Simulation summary

r2SCAN meta-GGA run on interstitial O near the interface of amorphous HfO2 on amorphous In2O3, 2.9 Å into the amorphous In2O3 from interface 2, bonded to 1 Hf + 2 In at charge +1, bonded to 4 In at charge -2 (remark: one site in one model; the glass itself may hold the carrier; the defect moves or rebonds away from this site; the same calculation in HSE06 missed its lab check) finished: defect level (+2/0) above E_V of a-In2O3 = 0.52 eV